RuPd [#164]
functional: r²SCAN
cell volume per atom: 14.2 Å³/atom

ScZnAu4 [#65]
functional: PBEsol
ΔE_f: -0.48 eV per atom

Ba2IrPdO6 [#225], on the lattice of Ba2IrNiO6
functional: PBEsol
remark: doubtful
minimum optical phonon frequency ω_min at the Γ point (imaginary modes negative): -139.5 cm-1

Sr2CdBi2 [Cmc21]
functional: r²SCAN
remark: without LO-TO splitting
highest optical phonon frequency at Γ: 144 cm-1